First-principles data

compound & space group & system & functional & remark & mean density of states in a window of roughly ±0.4 eV centred on E_F [states/eV per atom] \\
\hline
monoclinic Co2Cu5Ni5 & C2/m & ε_biax = +1.5% in the (001) plane & HSE06 hybrid DFT & doubtful: the average over energy may be far from the value at the Fermi level itself, and can even change the other way & 0.268 \\